When wurtzite AlN with Mg on 25% of the cation sites and Ta on 12.5% of the cation sites ((0001) film at +2% biaxial strain, one quasi-random Al30Mg12Ta6N48 cell, single domain) is calculated with LDA (remark: the same calculation in r2SCAN+rVV10 missed its lab check), the substrate-clamped piezoelectric constant d33,f in the out-of-plane direction is 22.08 pm/V. We ran LDA on wurtzite-type Al0.67Sc0.33N with boron substituted on 8.33% of the cation sites ((0001) film at 0% biaxial strain, one quasi-random Al28Sc16B4N48 cell, single domain) (remark: the same calculation in r2SCAN+rVV10 missed its lab check) and found that its substrate-clamped piezoelectric constant d33,f in the out-of-plane direction is 14.57 pm/V.